compound & space group & system & method & result \\
\hline
orthorhombic RuCo2NiRh2Al6 & Pmm2, No. 25 & - & HISS & density of states within about 0.4 eV of the Fermi energy 0.161 states/eV per atom; alloy formation enthalpy from the Pmm2 parent compounds RuCo2Ni3Al6 and RuCo2Rh3Al6 33.06 meV per atom \\
trigonal Y3Pt2Au3 & P31m, No. 157 & Zr replacing Y, 1-in-9 replacement & AM05+U & density of states within about 0.4 eV of the Fermi energy 0.575 states/eV per atom \\
Zr2V2C3N & C2/m & - & r2SCAN+SOC & density of states within about 0.4 eV of the Fermi energy 0.396 states/eV per atom \\
Nb4AlB & P4/mcc & - & LDA & density of states within about 0.4 eV of the Fermi energy 0.589 states/eV per atom \\
monoclinic NbTi2Se6 & C2/m, No. 12 & - & optB88-vdW & density of states within about 0.4 eV of the Fermi energy 0.482 states/eV per atom \\
tetragonal AlPt13Pd2 & P4/mmm, No. 123 & distant pair & HSE12 & density of states within about 0.4 eV of the Fermi energy 0.836 states/eV per atom \\
monoclinic Sc3Au2Al4 & C2/m, No. 12 & - & optB86b-vdW & density of states within about 0.4 eV of the Fermi energy 0.589 states/eV per atom \\
trigonal NbWV2S8 & P3m1, No. 156 & - & BEEF-vdW & density of states within about 0.4 eV of the Fermi energy 0.390 states/eV per atom; spin polarization P close to the Fermi level -23.34 %; largest local magnetic moment (spin contribution) 0.889 μB \\
trigonal Nb2TiSiC4 & P3m1, No. 156 & neutral vacant Nb site (site 1 of 2), supercell of 32 atoms & HSE06 & density of states within about 0.4 eV of the Fermi energy 0.210 states/eV per atom \\
orthorhombic CrNiGe & Cmcm, No. 63 & - & HSE06 & density of states within about 0.4 eV of the Fermi energy 0.297 states/eV per atom; largest local magnetic moment (spin contribution) 3.365 μB \\
AgCuSnTe3 & P21/m & - & LDA & density of states within about 0.4 eV of the Fermi energy 0.494 states/eV per atom \\
tetragonal Fe4Pt3Ni & P4/mmm, No. 123 & Cu replacing Pt (site 2 of 2), with 16.7% copper & PBEsol & density of states within about 0.4 eV of the Fermi energy 0.784 states/eV per atom; spin polarization P close to the Fermi level -44.78 %; total spin magnetic moment of the cell 25.09 μB; largest local magnetic moment (spin contribution) 2.802 μB \\